Computed values

We ran PBEsol on ordered Mg0.5Zn0.5HfO3 [R3] and found that its c33 is 225.6 GPa, its c44 is 49.53 GPa, its Poisson's ratio νH in the Hill approximation is 0.331, its longitudinal wave speed cL in a polycrystal is 5.559 km s⁻¹, its transverse acoustic velocity vT in polycrystalline form is 2.797 km s⁻¹ and its Debye temperature from elastic wave velocities is 414.4 K.

We ran GFN1-xTB (tight binding) on ordered Si0.5Ge0.5 [I-4m2] and found that its c33 is 117.3 GPa and its c44 is 48.03 GPa.

When La2RuAlO6 [P4/mmm] is calculated with PBE, the c33 is 375.2 GPa, the c44 is 51.94 GPa, the Poisson's ratio νH in the Hill approximation is 0.330, the longitudinal wave speed cL in a polycrystal is 6.423 km s⁻¹, the transverse acoustic velocity vT in polycrystalline form is 3.235 km s⁻¹ and the Debye temperature from elastic wave velocities is 474.6 K.

We ran rev-vdW-DF2 on SiC [P-6m2] and found that its c33 is 31.25 GPa, its c44 is 12.52 GPa and its Poisson's ratio νH in the Hill approximation is 0.232. As measured, SiC (phase not stated) has a Poisson's ratio of 0.19 (bulk value).